Calculated properties

crystal & space group & system & functional & remark & result \\
\hline
NiCu4 & I4/mmm & neutral Cu vacancy (next to 8 Cu and 4 Ni), 25-atom cell & DFT-PBEsol & - & mean density of states in a window of roughly ±0.4 eV centred on E$_{F}$ 0.706 states/eV per atom \\
V2MoCr & Fm-3m & neutral V-on-Mo antisite, 32-atom cell & HSE12s & - & mean density of states in a window of roughly ±0.4 eV centred on E$_{F}$ 0.880 states/eV per atom \\
Ba$_{3}$Mg$_{4}$Zn$_{4}$ & I-42m, No. 121 & La-for-Ba substitution, 1 of 9 replaced & DFT-PBEsol & - & mean density of states in a window of roughly ±0.4 eV centred on E$_{F}$ 0.809 states/eV per atom \\
ZrAgZnSn & Pmmm, No. 47 & Ge-for-Sn substitution, 1 of 8 replaced & DFT-PBEsol & - & mean density of states in a window of roughly ±0.4 eV centred on E$_{F}$ 0.355 states/eV per atom \\
Pd9AgZn2 & P4/mmm & neutral Ag-on-Pd antisite (site 2 of 4), 48-atom cell & SOGGA11 & - & mean density of states in a window of roughly ±0.4 eV centred on E$_{F}$ 0.857 states/eV per atom \\
Au$_{12}$AgZn$_{3}$ & P4/mmm, No. 123 & neutral Au self-interstitial, supercell of 32 atoms & r²SCAN+rVV10 & doubtful & mean density of states in a window of roughly ±0.4 eV centred on E$_{F}$ 0.254 states/eV per atom \\
Ba$_{2}$IrO$_{4}$ & I4/mmm, No. 139 & Br-for-O substitution (next to 1 Ir), 1 of 20 replaced & DFT (LDA) & - & mean density of states in a window of roughly ±0.4 eV centred on E$_{F}$ 0.461 states/eV per atom \\
Cr$_{3}$PtN & Pm-3m, No. 221 & B-for-N substitution, 1 of 8 replaced & DFT-HSE06 & - & mean density of states in a window of roughly ±0.4 eV centred on E$_{F}$ 0.446 states/eV per atom; spin polarisation of the electronic states near the Fermi level 31.84 %; maximum local spin moment 3.200 μ_B \\